Simulation summary

[r2SCAN] double perovskite MgLa2GeO6: lowest zone-center optical phonon frequency (negative if imaginary) = 42.47 cm⁻¹, mean clamped-ion dielectric constant = 4.383, directionally averaged long-wavelength refractive index = 2.094
[PBEsol] NaGaSTe (Cc, #9): average volume per atom = 27.2 Å^3/atom
[TM] Nb2Pt (I4/mcm, #140): average volume per atom = 17.5 Å^3/atom
[EAM (force field)] NiCuAl (Imma, #74), on the lattice of TiCuAl: lowest zone-center optical phonon frequency (negative if imaginary) = -125.5 cm⁻¹
[r2SCAN] Cr3Al (Fm-3m) (remark: doubtful): average volume per atom = 13.5 Å^3/atom
[PBEsol] FrCoF6 (R-3, #148), on the lattice of FrRhF6: electronic DOS in a window of about ±0.2 eV centered on the Fermi energy = 0.974 states/eV per atom, spin polarization near the Fermi level = -100 %, largest on-site spin moment = 1.331 Bohr magnetons
[r²SCAN+D3(BJ)] zinc molybdate (C2/c, #15): directional harmonic mean hole mass ⟨1/m_h*⟩⁻¹ = 1.748 m_e
[PET-OMat-S (machine-learned potential)] Ca2MnO3 (Immm, #71): average volume per atom = 13.1 Å^3/atom